| formula | system | functional | remark | number of s electrons gained within the atom's sphere on introducing the defect |
|---|---|---|---|---|
| amorphous InGaZnO4 of low density (5.53 g/cm³) | Zn atom (with a share of the trapped electrons; neighbours O at 1.93 and 1.97 Å; nearest metal Ga at 2.34 Å; 1.66 Å from the defect) at an O vacancy (charge 0; the missing O was bonded to 2 Ga and 3 Zn; nearest metals Zn at 1.7 Å, Ga at 1.7 Å, Ga at 2.3 Å, Zn at 2.4 Å and Zn at 2.5 Å) | DFT-r2SCAN | a learned potential made the glass | 0.19 |